Calculated properties

SnWMoS6 [Cm], 2D sheet, N = 2 layers by HSE06+D3 -> calculated band-gap energy 1.0 eV
GaAl2PAs2 [Immm], (100) surface, 3.6 Å film by vdW-DF-cx (remark: doubtful: it includes the strain energy of another functional's geometry) -> surface energy γ 0.7 J/m²
Sr4Ag [Fmmm] by DFT (PBEsol) -> D(E) averaged from about 0.4 eV below to about 0.4 eV above EF 1.057 states/eV per atom, G_VRH 10.02 GPa, Hill-averaged Young's modulus 25.19 GPa, VRH Poisson's ratio 0.257, aggregate compressional wave velocity VP 2.897 km s⁻¹, transverse acoustic velocity vT in polycrystalline form 1.657 km s⁻¹
Rh2O3(II)-type Fe2O3, Mn_Fe, 1-in-16 replacement by DFT (PBEsol) (remark: doubtful: the cell isn't fully relaxed) -> energy of substitution -0.9 eV
GdAgCu4 [F-43m], Au_Cu, 1-in-16 replacement by SevenNet-0 (machine-learned potential) -> energy of substitution -0.5 eV
(010)-oriented Ni3Cu surface [C2/m], 7.4 Å thick by MEAM (force field) -> surface energy γ 1.8 J/m²
AgCu2MnSe4 [I-42m], Cd_Ag, 1-in-4 replacement by DFT (r2SCAN) (remark: doubtful: it includes the strain energy of another functional's geometry) -> energy of substitution -1.4 eV
(010)-oriented LiAlSe2 surface [Pna21], 4.1 Å thick by optB88-vdW -> electron affinity χ 3.1 eV
RhAuCu2 [P4/mmm] by DFT (PBEsol) -> second-order elastic constant C13 178.5 GPa, second-order elastic constant C33 194.7 GPa, second-order elastic constant C44 93.37 GPa, VRH Poisson's ratio 0.375, aggregate compressional wave velocity VP 4.453 km s⁻¹, transverse acoustic velocity vT in polycrystalline form 1.989 km s⁻¹
CuHg2AlS4 [I-4] by DFT (PBEsol) -> G_VRH 23.73 GPa, Hill-averaged Young's modulus 64.24 GPa, second-order elastic constant C11 93.85 GPa, second-order elastic constant C12 64.70 GPa, second-order elastic constant C13 63.29 GPa, second-order elastic constant C33 88.28 GPa
Zr2Ti3RuN6 [C2/m], C_N (site 1 of 2), with 16.7% carbon by hybrid DFT (HSE06) -> D(E) averaged from about 0.4 eV below to about 0.4 eV above EF 0.312 states/eV per atom
(101)-oriented Hf5Ru4Co surface [P4/mmm], 9.4 Å thick by DFT (PBEsol) -> WF 3.7 eV
(110)-oriented ScZr4Ru5 surface [P4/mmm], 9.1 Å thick by DFT (r2SCAN) -> WF 4.2 eV
NbReS2Te2 [Imm2] by PET-MAD-S 1.6 (machine-learned potential) -> lowest optical phonon frequency at Γ (imaginary shown as negative) 73.47 cm-1
WRu3Ge4 [R3] by DFT (r2SCAN) -> mean atomic volume 15 Å3/atom
RbCaVCl6 [P312], Ca_i^{×}, calculated in a cell of 27 atoms by DFT (r2SCAN) -> total spin moment ms of the cell 8 μ_B, maximum local spin moment 2.403 μ_B
GaSF [R3m], 2D sheet, layer number N = 1 by PET-MAD-S 1.6+D3(BJ) (machine-learned potential) -> cleaving energy 0.5 J/m²
FrAgSnCl5F [P1] by hybrid DFT (HSE06) -> formation energy -1.4 eV per atom
Ge5Si3 [P-4m2], Sb_Ge (site 3 of 3), 1-in-20 replacement by hybrid DFT (HSE06) (remark: doubtful: it includes the strain energy of another functional's geometry) -> energy of substitution 1.2 eV
ScInN2 [C2/c], Sc_In^{×}, calculated in a cell of 32 atoms by DFT (r2SCAN) -> average outward movement of the atoms coordinating the defect site -0.043 Å, largest host-atom relaxation distance 0.063 Å
V6IrGa [Pm-3] by DFT (PBEsol) -> D(E) averaged from about 0.4 eV below to about 0.4 eV above EF 0.979 states/eV per atom
Ca4SnP [P4/mmm], neutral Ca-on-Sn antisite, 24-atom cell by OFR2 -> D(E) averaged from about 0.4 eV below to about 0.4 eV above EF 0.578 states/eV per atom
(110)-oriented full-Heusler TiCo2Ge surface, 4.1 Å thick by DFT (PBEsol) -> D(E) averaged from about 0.2 eV below to about 0.2 eV above EF 0.856 states/eV per atom, maximum local spin moment 0.000 μ_B
Sr4SiGe3F4 [Pm] by PET-MAD-S 1.6+D3(BJ) (machine-learned potential) -> formation energy -2.4 eV per atom
(001)-oriented Pd3CuZn surface [Cmcm], 8.1 Å thick by TM -> WF 4.9 eV
(010)-oriented K2AgVS4 surface [Fddd], 12.8 Å thick by PET-MAD-S 1.6+D3(BJ) (machine-learned potential) -> surface energy γ 0.4 J/m²
TaRhNiCu [I-4m2], (100) surface, 5.7 Å film by SevenNet-l3i5 (machine-learned potential) -> surface energy γ 1.8 J/m²
Sr2Ta2O7 [Cmcm], Sc_Sr (6-fold site), with 25% scandium by hybrid DFT (HSE06) -> calculated widest gap in the density of states around EF 4.043 eV, calculated gap between the highest occupied and lowest unoccupied levels 0.000 eV [lab value: undoped Sr2Ta2O7 (Cmcm): band gap = 4.5 eV]
(100)-oriented Sc5Co surface [C2/m], 20.3 Å thick by WC -> WF 2.3 eV
(10-10)-oriented MgAu2Ga surface [P63/mmc], 3.8 Å thick by vdW-DF-cx (remark: doubtful) -> D(E) averaged from about 0.2 eV below to about 0.2 eV above EF 0.328 states/eV per atom
(010)-oriented Ti2Ta4Nb surface [P-1], 18.3 Å thick by HSE12s -> WF 4.0 eV
Mn3N2 [I4/mmm], Ca substituting for Mn (5-fold site), 1 in 24 by DFT (PBEsol) -> D(E) averaged from about 0.4 eV below to about 0.4 eV above EF 0.608 states/eV per atom, DOS spin polarization near EF 5.24 %, total spin moment ms of the cell 2.894 μ_B, maximum local spin moment 2.580 μ_B